At the r2SCAN+rVV10 level, W(NtBu)2(NMe2)2 adsorbed on hydroxylated monoclinic HfO2(-111), with 2.3 terminal OH and 2.3 bridging OH per nm² (molecular adsorption, coverage 0.57 nm⁻²) (remark: at best metastable, as a reacted form is lower in r2SCAN+rVV10) shows a closest bonding distance of adsorbate N to surface Hf of 2.31 angstrom, a closest bonding distance of adsorbate W to surface O of 2.18 angstrom, a shortest O-H···N hydrogen bond length, from surface H to acceptor N of 2.07 angstrom, a largest change in W-N bond length on adsorption of 0.205 angstrom, a largest change in C-N bond length on adsorption of 0.029 angstrom and a largest change in C-H bond length on adsorption of -0.017 angstrom.